{"compound": "reduced-density amorphous InGaZnO₄ (ρ = 4.75 g cm⁻³)", "system": "O atom (neighbours Ga at 1.84 Å (which has 4 O), Zn at 2.02 Å (4 O), In at 2.09 Å (6 O)), pristine, quenched model 3, 1 eV broadening, energies calibrated against the measured ZnO peak", "method": "LAK with a full core hole on r2SCAN geometries", "remark": "not checked against measurements; a learned potential made the glass", "peak cross-section of the O K-edge absorption (1st of 4 peaks) [Mb]": 0.75, "peak cross-section of the O K-edge absorption (2nd of 4 peaks) [Mb]": 0.89, "peak cross-section of the O K-edge absorption (3rd of 4 peaks) [Mb]": 0.56, "peak cross-section of the O K-edge absorption (4th of 4 peaks) [Mb]": 0.43}